BiSbTe3 (P21/m) / LDA (remark: doubtful: it includes the strain energy of another functional's geometry) / ΔHf: -0.16 eV atom⁻¹
MgAl2 (#164), (0001) surface, 21.5 Å film / EAM (force field) / surface energy: 0.62 J m-2
rock-salt SnP (#225), bismuth-for-tin substitution, 1 in 16 / PET-OMat-S (machine-learned potential) / substitution energy: 0.34 eV
ordered WGe0.5Si1.5, (010) film, about 12 Å thick ({110} on the underlying tetragonal axes), with Pt for the outermost Ge / r2SCAN+SOC / E_vac − EF: 4.79 eV
ZrGeSb (P4/nmm), neutral Zr interstitial, 24-atom cell / PW91 / density of electronic states g(E) within roughly 0.4 eV on either side of the Fermi level: 0.308 states/eV per atom
Mg6CuSn (#38) / WC / density of electronic states g(E) within roughly 0.4 eV on either side of the Fermi level: 0.394 states/eV per atom
InGa2Al3As6 (#1), silicon-for-arsenic substitution (site 4 of 6), 1 in 12 / PBE / lattice parameter along the a axis: 4.090 Å / cell parameter along the b axis: 7.125 Å / lattice parameter c: 10.91 Å / average nearest-neighbor distance at the 4-coordinate dopant site: 2.478 Å / relative variation of the volume per atom: -0.169 %
NaAgLi2H8N4 (#5) / revPBE (remark: doubtful: it includes the strain energy of another functional's geometry) / ΔHf: -0.22 eV atom⁻¹
GeO (P4/nmm), sheet, 5 layers / LDA / VBM depth below vacuum: 5.10 eV
ordered Sn0.5Ge0.5Se2 (#10) / r2SCAN+rVV10 (remark: doubtful: it includes the strain energy of another functional's geometry) / ΔHf: -0.29 eV atom⁻¹
PdSeO3 (#11) / GLLB-SC (remark: doubtful) / average electron effective mass: 3.92 m_e
PdNiSi2 (#11) / r2SCAN / density of electronic states g(E) within roughly 0.4 eV on either side of the Fermi level: 0.304 states/eV per atom
rock-salt PbSe, (001) surface, 12.2 Å film / PBE / VBM depth below vacuum: 4.27 eV
SrCd2Sb2 (P-3m1) / PBEsol (remark: doubtful) / density of electronic states g(E) within roughly 0.2 eV on either side of the Fermi level: 0.029 states/eV per atom
ordered Sb2S1.5Se1.5 (#11) / r2SCAN+D3(BJ) / ΔHf: -0.33 eV atom⁻¹
B2NP, (11-20) film, about 7 Å thick (on the ordered crystal's own axes) / HSE06@PBE / EA: 4.43 eV